Calculated properties

At the r²SCAN level, Ti on the Y site (TiY) in cubic yttria [Ia-3] (on the Y site with 6 O neighbours at a mean 2.28 Å, net spin 1 μB at charge 0 and 2 μB at charge -1) (remark: from an extrapolated curve; such barriers missed their lab check, and real ones can be far lower) shows a classical barrier for electron capture at charge state 0 (configuration-coordinate diagram) of 0.17 eV and an activation barrier for capture of an electron at charge 0, Marcus model of 0.18 eV.
At the DD-PBE0 on HSE06 geometries level, Ga on the Al site adjacent to a vacancy on the N sublattice (GaAl–VN) in wurtzite aluminum nitride (charge +2, spin 1/2, about Cs symmetry, nucleus: Al with 3 N at 1.82 Å, 3.63 Å from the atom with the most spin) (remark: the isotropic part lacks core polarization) shows an a_iso(²⁷Al) of -7.36 MHz and an axial part b of the aluminum-27 hyperfine interaction (A∥ = A_iso + 2b) of 2.17 MHz.